First-principles data

- surface formed when 8.5 F atoms per nm² are added to clean Si(100) with p(2×2) dimer buckling, recoil ejection of F from the surface, kick along the outward normal to the F atom, which has 1 F-Si bond to the surface and is outermost, 1.18 nm² cell at 0 K: r2SCAN molecular dynamics (remark: this method missed its lab check on differences between elements' cohesive energies) minimum recoil energy for ejection 6.70 eV, ratio of threshold recoil energy to frozen-atom removal energy 1.17